DFT results

| Formula | System | Method | Remark | Segregation energy relative to an interstitial site in bulk Mo (negative = favorable segregation) [eV] |
|---|---|---|---|---|
| B at the Σ19 symmetric tilt grain boundary of bcc Mo with boundary plane (116) and tilt axis [1-10] | most stable interstitial segregation site, A = 0.61 nm² per solute atom | r²SCAN | this method missed its lab check | -3.41 |